Compound; Case; Method; Remark; net Ni gain per ALD cycle at a substrate temperature of 100 °C [atoms/nm²]; net Si gain per ALD cycle at a substrate temperature of 100 °C [atoms/nm²]
thermal ALD of Ni₂Si on Ni-terminated δ-Ni₂Si(100) (b < a < c setting) using Ni(CO)₄ followed by SiH₄; doses: 10 Pa for 2 s then 100 Pa for 10 s, with 5 s purges; a mean-field microkinetic model on r2SCAN+rVV10//rev-vdW-DF2 (worse than guessing on published processes); "this model missed its lab check; growth from the precursor alone may be false; the model has no sink for the precursor's carbon, so any that stays limits growth; saturation is unsure, as dense layers rebuild the surface; unlimited, CVD-like growth from an endless supply of gas, off the film's composition"; 690; 1400